DFT results

In-site-doped In$_{2}$O$_{3}$ (Ia-3) with [Pb]/([Pb] + [In]) = 1.56% (4.8×10²⁰ cm⁻³), periodic array of neutral dopants, site beside 6 O, at the undoped r2SCAN lattice, site symmetry 2, no spin-orbit coupling | r²SCAN (remark: the same calculation in HSE06 missed its lab check; another form is close in energy, and other methods may prefer it; the mass is rough, as the band is strongly mixed) | electron optical mass 0.427 m_0 | bare plasma frequency ω$_{p}$ 1.24 eV
a Ge vacancy near the interface of SiO2 on Ge(001), 0.8 Å into the Ge from interface 1, at a site bonded to 2 Ge + 2 O | HSE06 (remark: one site in one model; the carrier is trapped on other atoms nearby; this method missed its lab check) | isotropic Ge-73 hyperfine coupling constant of the atom with the largest spin density, charge state -1 -228.5 MHz
clean (001)-oriented monoclinic HfO$_{2}$ surface, surface Hf atom (bonded to 6 O and H; 1.0 Å below the adsorbate-free surface's top heavy atom) beside reacted SiHMe3 (split into C3H9Si (on Hf and O) and H (on Hf)), coverage 0.95 per nm² | r2SCAN on r2SCAN+rVV10 geometries (remark: the surface is metastable, as it has a lower form; other products may be lower) | ground-state QTAIM charge of Hf 2.58 e | q$_{Bader}$(Hf) with the core hole (hole charge included) 2.68 e
ZrSi$_{2}$ [Cmcm], free-standing [001] nanowire (d = 1.56 nm), 42 atoms per repeat, as Zr14Si28, 300 K, current along the wire | PBEsol + non-self-consistent spin-orbit coupling on rescaled r2SCAN geometries (remark: not checked against measurements; partly reconstructed from the ideal cut) | conductance in the ballistic limit 8.09 G₀ | Sharvin conductance per unit area 0.332 ×10¹⁵ S/m² | ballistic conductance per area normalized to the bulk value 0.880 | bulk-normalized conductivity (CRTA, same τ as bulk) 0.315
an intermediate of the gas-phase ligand exchange Ir(cod)Cp + AlH3 → IrH(cod) + AlH2Cp, singlet, with both the old and the new bonds; cod: 1,5-cyclooctadiene | PBE0-D3(BJ)//ωB97X-D3(BJ) (remark: not checked against measurements) | enthalpy at 298 K with respect to the infinitely separated reactants -83.0 kJ mol⁻¹
bare (10$\bar{1}$0) facet of hexagonal wurtzite ZnO, reacted hexafluoroacetylacetone (enol) (split into C5HF6O2 (on Zn) and H (on O)), coverage 0.75 per nm² | r2SCAN on r2SCAN+rVV10 geometries (remark: other products may be lower) | adsorption-induced vacuum level shift ΔE$_{vac}$ (relative to the surface without adsorbate) 0.03 eV
bulk InF3 [R-3c], etch reaction InF3(s) + 2 H2O(g) → InF(OH)2(g) + 2 HF(g) | RPBE//r2SCAN+rVV10 (remark: only r2SCAN+rVV10 has a lab check's verdict) | net reaction energy per atom removed 2.46 eV
reaction RuF5* + Si* → RuF4* + SiF* on Ru/Si-terminated CsCl-type RuSi(110) precovered with 14.4 Si per nm², 0.97 nm² cell | harmonic transition-state theory on rev-vdW-DF2 (remark: this method missed its lab check on clean surfaces' barriers; an adsorbed state may be short-lived; it may split as it lands; the surface itself rearranges; the barrier may be far too high, as the path may not begin at the reactant's lowest pose; the path may rise further; only an estimate, as no saddle converged; may be too fast, as any rise to the separated fragments isn't counted) | log10 of the site-normalized forward rate constant in s⁻¹ at unit coverages, 200 °C -1.6 | log10 of the site-normalized forward rate constant in s⁻¹ at unit coverages, 300 °C 1.0 | log10 of the site-normalized forward rate constant in s⁻¹ at unit coverages, 400 °C 2.9
Ir(cyclo[CCH$_{2}$CH$_{2}$CHCHCH$_{2}$CH$_{2}$CH])* ⟶ Ir* + cyclo[CCH$_{2}$CH$_{2}$CHCHCH$_{2}$CH$_{2}$CH]* over iridium(111) with a preadsorbed N density of 3.9 nm⁻², 1.03 nm² cell | harmonic transition-state theory on r2SCAN+rVV10//rev-vdW-DF2 (remark: the same calculation in rev-vdW-DF2 missed its lab check on clean surfaces' barriers; a lower path may have been missed; DFT didn't follow the whole path; the saddle is mainly another motion than the bond's breaking) | decadic logarithm of the forward rate coefficient in s⁻¹ at 200 °C -20.0 | decadic logarithm of the forward rate coefficient in s⁻¹ at 300 °C -14.1 | decadic logarithm of the forward rate coefficient in s⁻¹ at 400 °C -10.0
amorphous In-Ga oxide (In:Ga = 1:5), Ga atom (bonded to 4 O; to 5 O without the defect; 2.13 Å from the defect) at an O vacancy holding two H (charge +2; as one H on metal and a hydroxyl; the missing O was bonded to 3 Ga; nearest metals Ga at 1.8 Å, Ga at 2.1 Å, Ga at 2.1 Å, Ga at 3.1 Å and Ga at 3.6 Å) | LAK on r2SCAN geometries (remark: such values missed their lab check; a learned potential made the glass) | ⁷¹Ga quadrupolar coupling constant C_Q 38.2 MHz
polar o-ZrO$_{2}$ with 6.25% of the cations replaced by La and 1.56% of the O sites left vacant as compensation, (111) film at -2% biaxial strain, one quasi-random Zr30La2O63 cell, lowest unconstrained path found for polarization reversal in 32 formula units | r2SCAN+rVV10 (remark: not checked against measurements) | barrier height for polarization switching 28.6 meV per formula unit
Si(001)-(2×1) slab with the remaining surface sites passivated by hydrogen, band of the Ge-H stretch of GeH bonded to three Si (one mode per cell) at the reacting site after the step H2O(g) → OH* + H* (at the two atoms of one dimer (bare Si and bare Ge)), 2.4 nm² cell | GGA-PBEsol (remark: the product may have lower forms) | harmonic vibrational frequency 2018 cm-1
clean (111) surface of palladium, W atom (in C5O5W; bonded to 5 C, and to 2 Pd of the surface) of reacted W(CO)6 (split into C5O5W (on Pd) and CO (on Pd)), coverage 0.95 per nm² | r2SCAN ΔSCF on r2SCAN+rVV10 geometries (remark: its lab check passed, but had no case like this; its calibration, in a metal, may not carry over; other products may be lower; less sure for a transition metal in a compound) | BE(W 4f7/2) relative to the Fermi edge with single-line experimental calibration 31.04 eV
zinc blende ZnS, sulfur vacancy paired with a zinc vacancy, charge 0 | r²SCAN | mean QTAIM charge q(S) of 3 atoms 2.8 Å from the centre of the defect -0.89 e | mean QTAIM charge q(Zn) of 3 atoms 3.4 Å from the centre of the defect 0.91 e | mean QTAIM charge q(Zn) of 6 atoms 3.9 Å from the centre of the defect 0.93 e | mean QTAIM charge q(Zn) of 3 atoms 4.7 Å from the centre of the defect 0.93 e | Bader charge of one S atom 4.8 Å from the defect center -0.94 e
clean (110) surface of AlSb, reaction PH3(g) → PH2* + H* (dissociative adsorption; PH2 goes to the Al atom and H to the Sb atom) at two bonded surface atoms (bare Al and bare Sb), 1.61 nm² cell | HSE06-D3(BJ)//r2SCAN+rVV10 (remark: r2SCAN+rVV10 missed its lab check on barriers) | energy barrier measured from the adsorbed state 1.46 eV | E$_{TS}$ relative to separated reactants 0.30 eV | reverse barrier 0.62 eV
an O vacancy holding one H in amorphous Al-Sn-Zn oxide (Al:Sn:Zn = 1:2:4), mean over sites | HSE06 + transition-state theory with r2SCAN prefactors (remark: a learned potential made the glass; not checked against measurements) | log10 hopping rate [s⁻¹], easiest (lowest-E$_{a}$) H hop among metals, charge +1, 100 °C -9.0 | log10 hopping rate [s⁻¹], easiest (lowest-E$_{a}$) H hop among metals, charge +1, 250 °C -2.7 | log10 hopping rate [s⁻¹], easiest (lowest-E$_{a}$) H hop among metals, charge +1, 400 °C 0.8
sellaite (MgF$_{2}$), niobium replacing magnesium | HSE06 (remark: less sure for a partly filled d or f shell; the host's gap may be too narrow) | (3+/2+) charge transition level above the VBM 2.04 eV | (3+/2+) charge transition level below the CBM 7.42 eV | (2+/+) charge transition level above the VBM 4.15 eV | (2+/+) charge transition level below the CBM 5.32 eV | (+/0) charge transition level above the VBM 6.56 eV | donor ionization energy (+/0) 2.90 eV
a Si dangling bond (backed by two C and one O) with added H near the interface of SiO2 on 3C-SiC(001), 0.8 Å into the 3C-SiC from interface 2 | HISS (remark: one site in one model; a lower structure may be missing; the same calculation in HSE06 missed its lab check) | E$_{b}$(H) at constant q = 0 (vs. free H atom, E$_{b}$ > 0 means bound) 3.49 eV | binding energy (positive if bound) relative to a free H atom (Fermi level at the VBM of 3C-SiC) 1.39 eV | binding energy (positive if bound) relative to a free H atom (Fermi level at mid-gap of 3C-SiC) 2.76 eV | binding energy (positive if bound) relative to a free H atom (Fermi level at the CBM of 3C-SiC) 3.49 eV
reaction NiCp(NO)* → Ni(NO)* + (Cp)* on Si-terminated NiSi2(111) precovered with 5.2 I per nm², 1.15 nm² cell | harmonic transition-state theory on rev-vdW-DF2 (remark: this method missed its lab check on clean surfaces' barriers; an adsorbed state may be short-lived; may be too fast, as any rise to the separated fragments isn't counted) | decadic logarithm of the forward rate coefficient in s⁻¹ at 200 °C 4.9 | decadic logarithm of the forward rate coefficient in s⁻¹ at 300 °C 6.4 | decadic logarithm of the forward rate coefficient in s⁻¹ at 400 °C 7.4
intermediate in the gas-phase formation of SnClI and AlClI$_{2}$ from SnCl$_{2}$ and AlI$_{3}$ via ligand exchange, singlet, with both the old and the new bonds | r2SCAN-D4//ωB97X-D3(BJ) (remark: not checked against measurements) | enthalpy at 298 K with respect to the infinitely separated reactants -119.6 kJ mol⁻¹
a-SiO$_{2}$ with 4.1 OH/nm², reaction O-Si(OMe)3* + H2O → O-Si(OH)(OMe)2* + MeOH (co-reactant's ligand exchange; following O-H* + Si(OMe)4 → O-Si(OMe)3* + MeOH; the grafted Si is bonded to one O of the surface), 1.45 nm² cell | HSE06-D3(BJ)//r2SCAN+rVV10 (remark: r2SCAN+rVV10 missed its lab check on barriers; a higher saddle may lie on the way; one patch of a glass that a learned potential made) | energy barrier measured from the adsorbed state 1.09 eV | E$_{TS}$ relative to separated reactants 0.63 eV | reverse reaction barrier relative to the adsorbed product state 0.73 eV
clean (111) surface of rhodium, C atom (bonded to H, 2 C and Ru, and to Rh of the surface) of intact adsorbed Ru(EtCp)2, coverage 1.01 per nm² | r2SCAN ΔSCF on r2SCAN+rVV10 geometries (remark: not checked against measurements; partly dissociated, with a bond stretched by over 18%) | E$_{B}$(C 1s) + Φ(adsorbate-free surface) − E$_{B}$(C 1s of C bonded to H, 2 C and Ru in gaseous Ru(EtCp)2, heavy neighbors at 1.43, 1.43 and 2.18 Å) -0.59 eV | initial-state part of the C 1s shift (relative to C bonded to H, 2 C and Ru in gaseous Ru(EtCp)2, 1.43, 1.43 and 2.18 Å from its heavy neighbours, after adding the adsorbate-free surface's work function) 2.04 eV
near-interfacial Au_Si defect with H incorporated in Si$_{4}$O$_{5}$N$_{2}$-on-Si(001), 3.4 Å into the Si from interface 1 | TASK (remark: one site in one model; not checked against measurements) | ε(0/-1) − E$_{VBM}$, Si 0.59 eV
amorphous oxide with a metal composition of In:Ga:Zn = 2:1:1, Zn atom (bonded to 6 O; 3.72 Å from the defect) at an O vacancy with one H 2.2 Å away (charge -1; as H on metal; the missing O was bonded to 1 In and 2 Ga; the metals nearest to the vacant site are Ga at 1.0 Å, Ga at 1.8 Å, In at 2.7 Å, In at 3.0 Å and Zn at 3.4 Å) | r²SCAN (remark: such values missed their lab check; a learned potential made the glass; metals trap two of the electrons, and in HSE06 such forms are almost never as stable as charge +1) | ⁶⁷Zn NMR quadrupolar coupling parameter C_Q 14.2 MHz | asymmetry η$_{Q}$ of the quadrupole coupling tensor 0.30